{"compound": "4H-carborundum", "system": "pair made of substitutional B on the C site and substitutional vanadium on the Si site, 4H polytype, charge -1, spin 1/2, on the quasi-cubic site of C and the quasi-cubic site of Si, about Cs symmetry, nucleus: Si with 4 C at 1.86 to 1.89 Å, 3.11 Å from the atom with the most spin, mean of 2 alike", "method": "PBEsol on HSE06 geometries", "remark": "a mean over unlike nuclei or directions; sensitive to the k-mesh; the isotropic part lacks core polarization", "isotropic hyperfine constant a(²⁹Si) [MHz]": -47.5, "²⁹Si dipolar hyperfine coupling T (A∥ = a_iso + 2T) [MHz]": -1.56}
{"compound": "diamond cubic elemental silicon", "system": "B_Si-Ni_i pair, charge 0, spin 1/2, about Cs symmetry, nucleus: Si with 4 Si at 2.35 to 2.37 Å, 4.68 Å from the atom with the most spin", "method": "r2SCAN on HSE06 geometries", "remark": "another electronic state than HSE06's; the isotropic part lacks core polarization", "isotropic hyperfine constant a(²⁹Si) [MHz]": -1.94, "²⁹Si dipolar hyperfine coupling T (A∥ = a_iso + 2T) [MHz]": -2.05}